When H_i at the C-terminated core of the 30° Shockley partial in SiC (silicon carbide) (F-43m) (Burgers vector 1/6⟨112⟩, line along ⟨110⟩, glide plane (111), core structure: glide set, with its core atoms paired along the line, one defect per 12.3 Å of line) is calculated with DFT (r2SCAN) (remark: this method missed its lab check in Si; the core shifts or is rebuilt, so it depends on the defects' spacing), the binding energy to the dislocation (positive = attractive) at a Fermi level 0.49 eV above the VBM is 1.98 eV and the binding energy to the dislocation (positive = attractive) at a Fermi level 1.72 eV above the VBM is 2.80 eV.
When Ag_i at the 90° Shockley partial in Si (silicon) (Fd-3m) (Burgers vector 1/6⟨112⟩, line along ⟨110⟩, glide plane (111), core structure: glide set, with the single-period reconstruction, one defect per 15.4 Å of line) is calculated with HSE06 on r²SCAN geometries (remark: the same calculation in r2SCAN missed its lab check; the clean core has a lower form, which was corrected for), the binding energy to the dislocation (positive = attractive) at a Fermi level 0.1 eV above the VBM is 1.00 eV and the binding energy to the dislocation (positive = attractive) at a Fermi level 0.98 eV above the VBM is 1.15 eV.
When Se dopant on the As sublattice at the Ga-core Lomer dislocation (pure edge) in GaAs (gallium arsenide) (F-43m) (Burgers vector 1/2⟨110⟩, line along ⟨110⟩, glide plane (001), core structure: 5/7 ring, one defect per 16.0 Å of line) is calculated with HSE06 on r²SCAN geometries (remark: the same calculation in r2SCAN missed its lab check in Si; includes the potential of a charged line, which depends on the cell; the crystal between the cell's cores is strongly sheared), the defect–dislocation binding energy for q = +1, positive for attraction is 0.86 eV.